Calculated properties

[hybrid DFT (HSE06)] Co3Fe(PO4)4 (Pm), (010)-oriented surface, 2 O termination above Co2P2O4, from the bulk band edges: electron affinity = 6.94 eV